Simulation summary

[DFT (PBEsol)] BaLaAl4 [P6/mmm]: density of states within about 0.4 eV of the Fermi level = 0.667 states/eV per atom
[r2SCAN meta-GGA] FePt₂Cu intermetallic [P4/mmm] (remark: not the ground state): density of states within about 0.4 eV of the Fermi level = 0.574 states/eV per atom, spin polarisation near the Fermi level = -51.08 %, largest spin moment on one atom = 3.457 μB
[LDA (VWN)] Zr₄C₂SeS [P6̄m2], (1+1) SL: density of states within about 0.4 eV of the Fermi level = 0.246 states/eV per atom
[r2SCAN meta-GGA] HfTiZr2N4 [P-6m2], 1 + 1 superlattice: density of states within about 0.4 eV of the Fermi level = 0.290 states/eV per atom